formula, space group, system, method, energy of formation [eV per atom]
Mg₂Ta₂O₅, No. 2, ISPIN = 1, DFT (r2SCAN), -2.75
ScHgAl, No. 216, -, SCAN, -0.53
Co3Ni3C, P-3m1, -, DFT-PBEsol, 0.09
Ga7C, P-1, -, DFT (r2SCAN), 0.04
SrW3, Cmcm, -, DFT (r2SCAN), 0.10
ZnAl2Se4, Cm, -, DFT (r2SCAN), -0.84
InRhVO6, Pc, -, DFT (r2SCAN), -1.76
Ti₂Si₅, No. 139, -, DFT (r2SCAN), -0.12
CuInAsO₅, No. 129, -, r²SCAN+rVV10, -1.14
Cr2O(PO4), C2/c, -, r²SCAN+U, -2.33
Cr3Fe3Ge2C, Amm2, -, DFT (r2SCAN), 0.13
Pb2TiO5, Ima2, -, r²SCAN+rVV10, -1.98
Ge₃MoN₄, No. 2, -, r²SCAN+rVV10, -0.29
IrAg, P2/m, no spin, DFT (r2SCAN), 0.07
YSc2Ge, P21/m, -, DFT (r2SCAN), -0.60
(AsF3)(BF3), P212121, -, r²SCAN+rVV10, -2.64